{"compound": "tetragonal beryllium diphosphide (BeP2)", "space_group": "P41212", "system": "(001) slab, d_slab = 8.5 Å", "method": "HSEsol", "electron affinity [eV]": 4.00}
{"compound": "monoclinic Ag2Zn3Ga2(001) surface", "space_group": "C2/m", "system": "d_slab = 6.5 Å", "method": "HSE06", "calculated band gap [eV]": 0.00}
{"compound": "RbSn2Cl5", "space_group": "I4/mcm", "method": "r²SCAN", "energy of formation [eV per atom]": -1.44}
{"compound": "monoclinic ordered Hg0.5Zn0.5Te", "space_group": "P2", "system": "Cd at the Zn position (site 2 of 2), on 1 of 6 sublattice sites", "method": "r²SCAN", "lattice constant a [Å]": 6.394, "lattice constant b [Å]": 6.378, "lattice constant c [Å]": 10.04, "mean distance from the doped site to its 4 nearest neighbours [Å]": 2.815, "change in volume per atom [%]": 1.827}
{"compound": "trigonal Ga2AlN2As", "space_group": "P3m1", "system": "Cd at the Al position (3-fold site), on 1 of 6 sublattice sites", "method": "HSE06", "substitution energy [eV]": 0.73}
{"compound": "Zr4SnC2Se", "space_group": "P-6m2", "system": "neutral Se-on-C antisite, 32-atom cell, from the pure elements", "method": "BLYP", "remark": "doubtful: it includes the strain energy of another functional's geometry", "defect formation energy [eV]": 2.42}
{"compound": "monoclinic Sc4GeTe4", "space_group": "C2/m", "method": "PBEsol", "lowest optical phonon at the zone centre (negative if imaginary) [cm⁻¹]": 65.50}
{"compound": "orthorhombic Cs2GeAs2", "space_group": "Ibam", "system": "S at the As position, on 1 of 12 sublattice sites", "method": "HSE06", "calculated widest gap near the Fermi level [eV]": 0.814, "calculated gap between filled and empty levels [eV]": 0.814, "net spin moment of the cell [μB]": 1, "largest spin moment on one atom [μB]": 0.198}